compound & theory & remark & Al-Br distance in the transition state (breaking bond) [Å] & magnitude of the transition state's imaginary frequency (rigid slab) [cm-1] & net Bader charge on the adsorbate in the transition state [e] & zero-point correction to the forward barrier [eV] \\
\hline
the reaction Al(CH3CH(CH2)CH3)2Br* → Al(CH3CH(CH2)CH3)2* + Br* on Al-terminated Al3Ti(110) & rev-vdW-DF2 & - & 3.15 & 36 & -1.13 & -0.01 \\
decomposition of adsorbed Al(N(CH₃)₂)2Br to adsorbed Al(N(CH₃)₂)2 and adsorbed Br on γ-TiAl(110) with Al termination & rev-vdW-DF2 & - & 3.17 & 43 & -1.45 & -0.03 \\
AlHBr₂* dissociation to AlHBr* + Br* at the (110) surface of tungsten & rev-vdW-DF2 & the saddle is mainly another motion than the bond's breaking & 2.50 & 9 & -0.23 & -0.01 \\
surface reaction Al(C₂H₅)Br₂_ads → Al(C₂H₅)Br_ads + Br_ads on Al₃Sc(111), Al/Sc termination & rev-vdW-DF2 & - & 3.43 & 58 & -1.17 & 0.00 \\